Li3ZrV2S6 in C2/m; r2SCAN shifted to the HSE06 gap; real part of the refractive index at 589 nm with the electric field 3° off the b axis 2.66; refractive index at 589 nm nearly normal to the ab plane 2.72; 589 nm refractive index along an indicatrix axis inclined at 7° to a 3.39
Zr3NbPd12 in P4/mmm; r²SCAN; E_form -0.68 eV per atom
Y12Co5Te in Immm; r²SCAN; atomic volume 25.1 Å³/atom
Ti4MoC4N in R-3m; r²SCAN; reflectance trough wavelength 660 nm; reflectance R(λ_dip) 37 %
Nb3V2Si3 in P6_3/mcm; r²SCAN; bare conduction-electron plasma energy Ep 2.24 eV; smallest principal value of unscreened ħω_p 1.92 eV; lowest plasmon energy 20.64 eV; solar absorptance at zero transmittance 43 %; visible transmittance T_vis at a film thickness of 10 nm 22 %; hyperbolic window width 0.00 eV
SrCa2Ag2Al7 in R-3m; r²SCAN; Ag 4d orbital occupancy per atom 9.8; DOS-weighted average of E − EF over occupied Ag 4d states -5.66 eV; Al 3p orbital occupancy per atom 2.6; DOS-weighted average of E − EF over occupied Al 3p states -2.89 eV
NaSrMnH6 in F-43m; HSE; calculated minimum direct energy gap 2.76 eV
Ni4Pt4Cu in I4/mmm; r²SCAN; small-sphere absorption in water over the 400–700 nm range 15 μm²/μm³; small-sphere absorption in water over the 700–1350 nm range 3.3 μm²/μm³